First-principles data

| formula | space group | case | theory | remark | result |
|---|---|---|---|---|---|
| ZnMn5Ir2 | Amm2 | - | MACE-MPA-0 (machine-learned potential) | without LO-TO splitting | highest Γ-point phonon frequency 230 cm-1 |
| B₂FeNi | Imma, orthorhombic | under biaxial strain of +4.5% in the (001) plane, other dimensions fixed | DFT-PBE | - | density of states within about 0.2 eV of the Fermi energy 0.449 states/eV per atom; spin polarization ratio near the Fermi energy -51.38 %; largest on-site spin moment 1.017 Bohr magnetons |
| Ag₂P₂S₃Te₃ | Cm, monoclinic | - | PET-OMat-S+D3(BJ) (machine-learned potential) | - | average volume per atom 23.8 Å³ per atom |
| Ge₃IrPd₃Pt₂ | Pm, monoclinic | ε_biax = -3% in the (010) plane | PET-OMat-S (machine-learned potential) | - | average volume per atom 15.4 Å³ per atom |